DFT results

| Crystal | Space group | Theory | Result |
|---|---|---|---|
| LiTl$_2$YBr$_6$ | P2$_1$/c, No. 14 | r2SCAN+rVV10 | nearest neighbours (Li–Br) 2.71 Å; nearest neighbours (Y–Br) 2.78 Å; nearest neighbours (Tl–Br) 3.30 Å |
| Hf6ZnIn5 | Cmmm | DFT-r2SCAN | permittivity at 633 nm (ε1) 3.7; permittivity at 633 nm (ε2) 16 |
| Sr$_3$Cu$_4$Ga$_4$ | Immm, No. 71 | DFT-r2SCAN | states at the Fermi level per eV per atom of its element (Sr 4d) 0.50; states at the Fermi level per eV per atom of its element (Cu 3d) 0.12; states at the Fermi level per eV per atom of its element (Ga 4s) 0.038; states at the Fermi level per eV per atom of its element (Ga 4p) 0.76 |
| Tl$_3$Pu$_2$O$_7$ | Cmmm, No. 65 | r2SCAN+rVV10 | formation energy -2.06 eV/atom |
| YBiTe | P4/nmm, No. 129 | r2SCAN+rVV10 | elastic constant (C11) 110 GPa; elastic constant (C12) 65.1 GPa; elastic constant (C13) 27.3 GPa; elastic constant (C33) 114 GPa; elastic constant (C44) 25.7 GPa; elastic constant (C66) 66.4 GPa |
| CePaN$_2$Te | I4mm, No. 107 | DFT-r2SCAN | nearest neighbours (Pa–N) 2.21 Å; nearest neighbours (Ce–N) 2.40 Å; nearest neighbours (Pa–Te) 3.51 Å |
| Nb$_{12}$InSb$_3$ | Pmmm, No. 47 | DFT-r2SCAN | electrons per atom (filled shells, Nb 4d) 4.3; band centre from the Fermi level (filled shells, Nb 4d) -1.77 eV; electrons per atom (filled shells, In 5s) 1.0; band centre from the Fermi level (filled shells, In 5s) -6.42 eV; electrons per atom (filled shells, In 5p) 2.4; band centre from the Fermi level (filled shells, In 5p) -2.33 eV |
| F₁₂K₂RbRh₃ | R3̄m | DFT-r2SCAN | hole mass (in the ab plane) 11 m_e; hole mass (along c) 31 m_e |